Computed values

rev-vdW-DF2 run on CHCCHCHCHC adsorbed on Ru/Si-terminated CsCl-type RuSi(110) finished: adsorbate net charge from Bader charge analysis = -1.84 e, adsorbate-induced work function change, one adsorbate per 0.97 nm² = -0.63 eV, harmonic ν_max of the adsorbate = 3078 1/cm